According to r2SCAN+rVV10 with HSE06 band edges, Fm-3m MgSe(100) on C2/m AlNbO4(001) has a valence band offset ΔE_v (positive if lower in AlNbO₄) of 3.74 eV and a conduction band offset ΔE_c (positive if lower in AlNbO₄) of 1.16 eV.
At the r2SCAN+rVV10 with HSE06 band edges level, a cubic LaP (100)/trigonal Hf₂N₂S (0001) junction shows a valence band offset ΔE_v (positive if lower in Hf₂N₂S) of 0.875 eV and a conduction band offset ΔE_c (positive if lower in Hf₂N₂S) of -0.801 eV.
According to r2SCAN+rVV10 with HSE06 band edges, a cubic AlSb (110)/monoclinic As₂Te₃ (201) junction has a valence band offset ΔE_v (positive if lower in As₂Te₃) of 0.343 eV and a conduction band offset ΔE_c (positive if lower in As₂Te₃) of 1.23 eV.
At the r2SCAN+rVV10 with HSE06 band edges level, a rocksaline MgMoN₂ (0001)/TiO₂ (110) (P4₂/mnm) junction shows a valence band offset ΔE_v (positive if lower in TiO₂) of 3.29 eV and a conduction band offset ΔE_c (positive if lower in TiO₂) of 1.19 eV.
At the r2SCAN+rVV10 with HSE06 band edges level, a rhombohedral TlSbTe₂ (0001)/orthorhombic RuP₂ (010) junction shows a valence band offset ΔE_v (positive if lower in RuP₂) of 1.15 eV and a conduction band offset ΔE_c (positive if lower in RuP₂) of 0.219 eV.
At the r2SCAN+rVV10 with HSE06 band edges level, a cubic FeS₂ (100)/cubic MgS (100) junction shows a valence band offset ΔE_v (positive if lower in MgS) of 0.239 eV and a conduction band offset ΔE_c (positive if lower in MgS) of -1.36 eV.
At the r2SCAN+rVV10 with HSE06 band edges level, F-43m CdTe(110) on P4/nmm BiOCl(001) shows a valence band offset ΔE_v (positive if lower in BiOCl) of 2.75 eV and a conduction band offset ΔE_c (positive if lower in BiOCl) of 0.681 eV.
According to r2SCAN+rVV10 with HSE06 band edges, Fm-3m KCl(100) on Pm-3m BaSnO3(100) has a valence band offset ΔE_v (positive if lower in BaSnO₃) of -0.907 eV and a conduction band offset ΔE_c (positive if lower in BaSnO₃) of 3.10 eV.
At the r2SCAN+rVV10 with HSE06 band edges level, an orthorhombic LiC (101)/cubic BaTe (100) junction, lattice match 2 shows a valence band offset ΔE_v (positive if lower in BaTe) of -2.57 eV and a conduction band offset ΔE_c (positive if lower in BaTe) of 0.0251 eV.
According to r2SCAN+rVV10 with HSE06 band edges, a cubic CdSe (110)/C-type Tm₂O₃ (110) junction (remark: 4f levels left out) has a valence band offset ΔE_v (positive if lower in Tm₂O₃) of 1.61 eV and a conduction band offset ΔE_c (positive if lower in Tm₂O₃) of -2.64 eV.
At the r2SCAN+rVV10 with HSE06 band edges level, a tetragonal BaCu₂O₂ (001)/tetragonal AlGaAs₂ (001) [zincblende (100)] junction shows a valence band offset ΔE_v (positive if lower in AlGaAs₂) of -0.687 eV and a conduction band offset ΔE_c (positive if lower in AlGaAs₂) of 0.148 eV.
According to r2SCAN+rVV10 with HSE06 band edges, P-4m2 InGaSb2(100) [zincblende (110)] on Fm-3m K2O(110) has a valence band offset ΔE_v (positive if lower in K₂O) of 2.38 eV and a conduction band offset ΔE_c (positive if lower in K₂O) of -0.719 eV.
At the r2SCAN+rVV10 with HSE06 band edges level, an orthorhombic Sr₂PdO₃ (001)/cubic BaSnO₃ (110) junction shows a valence band offset ΔE_v (positive if lower in BaSnO₃) of 1.90 eV and a conduction band offset ΔE_c (positive if lower in BaSnO₃) of 1.35 eV.
According to r2SCAN+rVV10 with HSE06 band edges, a tetragonal ZnGeP₂ (100)/hexagonal ZnO (112̄0) junction has a valence band offset ΔE_v (positive if lower in ZnO) of 1.58 eV and a conduction band offset ΔE_c (positive if lower in ZnO) of 0.928 eV.
According to r2SCAN+rVV10 with HSE06 band edges, a cubic CeO₂ (110)/tetragonal CuInS₂ (110) junction has a valence band offset ΔE_v (positive if lower in CuInS₂) of -2.05 eV and a conduction band offset ΔE_c (positive if lower in CuInS₂) of 0.241 eV.
According to r2SCAN+rVV10 with HSE06 band edges, R-3m Ba3As2O8(01-12) on F-43m ZnSe(110) has a valence band offset ΔE_v (positive if lower in ZnSe) of -2.85 eV and a conduction band offset ΔE_c (positive if lower in ZnSe) of 1.08 eV.